Simulation summary

Crystal	System	Functional	Remark	Site-averaged initial-state O 1s CLBE shift relative to the same sites without the defect [eV]
amorphous InGaZnO4 of low density (5.53 g/cm³)	13 O atoms (those within 4 Å of the defect) at an O vacancy holding one H (charge -1; as H on metal; the missing O was bonded to 2 In and 1 Ga; nearest metals In at 1.9 Å, Ga at 1.9 Å, In at 2.1 Å, Zn at 3.9 Å and Zn at 3.9 Å)	r²SCAN	not checked against measurements; a learned potential made the glass; metals trap two of the electrons, and in HSE06 such forms are almost never as stable as charge +1; without the cell's charged background, about 0.2 eV higher per unit of positive charge	-0.17